Q: What does r2SCAN+U give for γ-LiFeO2?
A: The maximum atomic magnetic moment μ_max is 3.96 μ_B, the saturation magnetization is 0.00 T and the min(E_non-FM) − EFM is -176 meV per magnetic atom.
In experiments on LiFeO2 (I41/amd), the ordered moment is 4.5 μB (tetragonal, for Fe, 77 K).

Task: estimate the DFT-r2SCAN result for Be26PdS27 (F-43m) (remark: the magnetic order is undecided).
Answer: maximum atomic magnetic moment μ_max 0.76 μ_B and saturation magnetization 0.03 T

Q: What does r2SCAN+rVV10 give for stannite-type Cu2CoSiS4?
A: The maximum atomic magnetic moment μ_max is 2.26 μ_B, the saturation magnetization is 0.00 T and the min(E_non-FM) − EFM is -27 meV per magnetic atom.

Task: estimate the DFT-r2SCAN result for NiIr (Pnma).
Answer: maximum atomic magnetic moment μ_max 0.79 μ_B, saturation magnetization 0.56 T, unsigned degree of spin polarisation at EF 25 % and min(E_non-FM) − EFM 8 meV per magnetic atom

Task: estimate the DFT-r2SCAN result for Hf2TaOs (Fm-3m).
Answer: maximum atomic magnetic moment μ_max 1.05 μ_B, saturation magnetization 0.00 T, unsigned degree of spin polarisation at EF 0.00 % and min(E_non-FM) − EFM -61 meV per magnetic atom

Task: estimate the r2SCAN+U result for Rb2MnTeO6 (P-3m1).
Answer: maximum atomic magnetic moment μ_max 2.72 μ_B, saturation magnetization 0.00 T and min(E_non-FM) − EFM -7 meV per magnetic atom

Q: What does DFT-r2SCAN give for Co31Pt9Cu6Ge2 (P3m1) (remark: the magnetic order is undecided)?
A: The maximum atomic magnetic moment μ_max is 2.06 μ_B, the saturation magnetization is 1.25 T, the unsigned degree of spin polarisation at EF is 47 % and the min(E_non-FM) − EFM is 1 meV per magnetic atom.

Task: estimate the DFT-r2SCAN result for FePd2 (I4/mmm).
Answer: maximum atomic magnetic moment μ_max 3.35 μ_B, saturation magnetization 1.07 T, unsigned degree of spin polarisation at EF 59 % and min(E_non-FM) − EFM 28 meV per magnetic atom

Q: What does DFT-r2SCAN give for TiTaN2 (P63/mmc) (remark: the magnetic order is undecided)?
A: The maximum atomic magnetic moment μ_max is 0.28 μ_B, the saturation magnetization is 0.13 T, the unsigned degree of spin polarisation at EF is 5 % and the min(E_non-FM) − EFM is 2 meV per magnetic atom.

Task: estimate the DFT-r2SCAN result for NaAg2O4 (I41/a) (remark: the magnetic order is undecided).
Answer: maximum atomic magnetic moment μ_max 0.20 μ_B, saturation magnetization 0.12 T, unsigned degree of spin polarisation at EF 100 % and min(E_non-FM) − EFM 3 meV per magnetic atom

Q: What does r2SCAN+rVV10 give for V2S3 (P2_1/m)?
A: The maximum atomic magnetic moment μ_max is 1.61 μ_B, the saturation magnetization is 0.00 T and the min(E_non-FM) − EFM is -31 meV per magnetic atom.

Q: What does DFT-r2SCAN give for Al8NbMo3N16H8 (Pmm2)?
A: The maximum atomic magnetic moment μ_max is 0.24 μ_B, the saturation magnetization is 0.00 T, the unsigned degree of spin polarisation at EF is 0.00 % and the min(E_non-FM) − EFM is -15 meV per magnetic atom.

Q: What does r2SCANh give for Ni6Mo2Sb2O17 (R32) (remark: the magnetic order is undecided)?
A: The maximum atomic magnetic moment μ_max is 1.70 μ_B, the saturation magnetization is 0.00 T and the min(E_non-FM) − EFM is -14 meV per magnetic atom.

Task: estimate the DFT-r2SCAN result for MnScTi2O6 (R3) (remark: the magnetic order is undecided).
Answer: maximum atomic magnetic moment μ_max 4.07 μ_B, saturation magnetization 0.00 T and min(E_non-FM) − EFM -1 meV per magnetic atom

Q: What does DFT-HSE06 give for CuMn15Se15At (Cm)?
A: The maximum atomic magnetic moment μ_max is 4.39 μ_B, the saturation magnetization is 0.00 T and the min(E_non-FM) − EFM is -86 meV per magnetic atom.

Q: What does DFT-PBEsol give for Pu4Tc7Ge6 (Im-3m)?
A: The maximum atomic magnetic moment μ_max is 4.03 μ_B, the saturation magnetization is 0.53 T, the unsigned degree of spin polarisation at EF is 27 % and the min(E_non-FM) − EFM is 129 meV per magnetic atom.

Task: estimate the r2SCAN+U result for Li4Mg2Mn2Sc3AlO12 (P2).
Answer: maximum atomic magnetic moment μ_max 4.19 μ_B, saturation magnetization 0.00 T and min(E_non-FM) − EFM -1 meV per magnetic atom

Q: What does DFT-r2SCAN give for NaSr2(O2)3 (P4_2/mnm) (remark: the magnetic order is undecided)?
A: The maximum atomic magnetic moment μ_max is 0.26 μ_B, the saturation magnetization is 0.09 T, the unsigned degree of spin polarisation at EF is 99 % and the min(E_non-FM) − EFM is 0.0 meV per magnetic atom.

Q: What does r2SCAN+rVV10 give for Sr5Sb2As (Pnma) (remark: the magnetic order is undecided)?
A: The maximum atomic magnetic moment μ_max is 0.07 μ_B and the saturation magnetization is 0.04 T.

Task: estimate the DFT-r2SCAN result for FeSc2S4 (Fd-3m).
Answer: maximum atomic magnetic moment μ_max 3.34 μ_B and saturation magnetization 0.00 T

Q: What does r2SCAN+U give for Mg6MnVO8 (Fm-3m)?
A: The maximum atomic magnetic moment μ_max is 4.17 μ_B, the saturation magnetization is 0.15 T and the min(E_non-FM) − EFM is -29 meV per magnetic atom.

Q: What does DFT-r2SCAN give for LuPuO4 (R-3m)?
A: The maximum atomic magnetic moment μ_max is 2.84 μ_B, the saturation magnetization is 0.48 T and the min(E_non-FM) − EFM is 2 meV per magnetic atom.

Task: estimate the r2SCAN+U result for NaLa7Ni8O16(O2)8 (P-1) (remark: the magnetic order is undecided).
Answer: maximum atomic magnetic moment μ_max 0.92 μ_B, saturation magnetization 0.00 T, unsigned degree of spin polarisation at EF 0.00 % and min(E_non-FM) − EFM -2.6 meV per magnetic atom

Q: What does r2SCAN+rVV10 give for TaV3Se8 (P-6m2) (remark: the magnetic order is undecided)?
A: The maximum atomic magnetic moment μ_max is 1.08 μ_B, the saturation magnetization is 0.08 T, the unsigned degree of spin polarisation at EF is 15 % and the min(E_non-FM) − EFM is -1 meV per magnetic atom.